Simulation summary

## Al2Ga2SbAs3 (space group Amm2, no. 38), +0.75% uniaxial strain along [010]
BLYP+D3(BJ) results
calculated lowest direct bandgap: 0.403 eV

## Si8CGe7 (space group Amm2, no. 38), -2% uniaxial strain along [100]
DFT-r2SCAN results
cell length a: 3.745 angstrom
b lattice parameter: 15.25 angstrom
lattice parameter c: 10.86 angstrom
D_calc: 3.990 g/cm^3
mean nearest-neighbour distance: 2.263 angstrom
shortest Si–neighbor distance in the first coordination shell: 1.949 angstrom

## SrBa2F6 (space group P-3m1)
DFT-r2SCAN results
Voigt–Reuss–Hill shear modulus: 27.24 GPa
Hill Young's modulus EH: 71.62 GPa
elastic stiffness coefficient c11: 98.50 GPa
elastic stiffness coefficient c12: 47.27 GPa
elastic stiffness coefficient c13: 46.04 GPa

## tetragonal VEuO4 (space group I41/amd, no. 141)
DFT-PBEsol results
volume: 13.8 Å³/atom

## SiO2 (space group I4/mmm, no. 139), at 6 GPa
DFT-r2SCAN results
remark: doubtful
mh* (harmonic average over directions): 1.877 m0

## CuPt-ordered GaAs0.5Sb0.5 (space group R3m, no. 160), -3% uniaxial strain along [0001]
DFT-PBEsol results
E_strained − E_unstrained: 8.074 meV/atom
uniaxial stress (tension positive): -3.238 GPa

## PrOBr (space group P4/nmm, no. 129), on the lattice of PrOCl
DFT-PBE results
maximum local spin moment: 1.903 Bohr magnetons

## NiCoMo2P2 (space group P-62m, no. 189), at 3 GPa
DFT-PBE results
calculated band gap Eg: 0.00 eV

## MnNa2GeS4 (space group I-42m, no. 121), -3.6% biaxial strain in the (110) plane
DFT-PBEsol results
maximum local spin moment: 4.011 Bohr magnetons
E_strained − E_unstrained: 14.24 meV/atom
mean biaxial stress (tension positive): -3.179 GPa

## ordered Hf0.75Zr0.25O2 (space group Amm2, no. 38), +1.6% biaxial strain in the (001) plane, other dimensions held
HSE06@PBE results
calculated band gap Eg: 6.15 eV

## MoSi7C8 (space group R3m, no. 160), at 6 GPa
DFT-PBE results
cell length a: 3.074 angstrom
lattice parameter c: 61.71 angstrom
D_calc: 3.835 g/cm^3
mean nearest-neighbour distance: 1.886 angstrom
shortest Si–neighbor distance in the first coordination shell: 1.875 angstrom
longest Si–X distance (X = first-shell neighbor): 1.898 angstrom

## CdHgSSe (space group R3m)
DFT (LDA) results
calculated band gap Eg: 0.00 eV

## AlLuSc2O6 (space group R3, no. 146)
MACE-MPA-0 (machine-learned potential) results
softest optical mode frequency at q = 0 (negative if unstable): 158.4 cm^-1

## ordered Ni3Ga0.5Al0.5 (space group P4/mmm, no. 123), at 4.5 GPa
AM05 results
spin polarization ratio near the Fermi energy: -26.27 %
maximum local spin moment: 0.201 Bohr magnetons

## Sb2S3, two-dimensional (2D) nanosheet
TPSS results
ionization potential (IP): 5.92 eV

## ZrTiO4 (space group Cmmm)
MACE-MPA-0 (machine-learned potential) results
E_form: -3.29 eV/atom
measured: ZrTiO4 (Pbcn): formation enthalpy = -2024.1 kJ/mol (298 K)